Calculated properties

[DFT-r2SCAN] Cu4Ni2Zr3 (P-62m): ρλ figure of merit along the worst transport axis = 23.4 ×10⁻¹⁶ Ω m²
[r²SCAN shifted to the HSE06 gap] B-type erbium monosilicate: refractive index along the b axis at 589 nm = 1.78, n(589 nm) for E ⊥ bc = 1.79, refractive index along the c axis at 589 nm = 1.81 [experimental value: refractive index 1.807 (at 589 nm, least principal value)]
[DFT-r2SCAN] LaAuZn (P63/mmc): d_NN(Au–Zn) = 2.67 Å, d_NN(La–Zn) = 3.27 Å
[r²SCAN+rVV10] C34H18O20Sr5 (P-1): elastic shear modulus = 13.6 GPa, E = 34.4 GPa, Poisson ratio (ν) = 0.27, ρ = 2.33 g/cm³, bulk modulus B = 23.0 GPa, universal elastic anisotropy index = 1.1